Simulation summary

Task: estimate the DFT-r2SCAN result for CdSiN$_{2}$ (I-42d) (at 20 gigapascals).
Answer: dilatation ΔV/V -8.377 %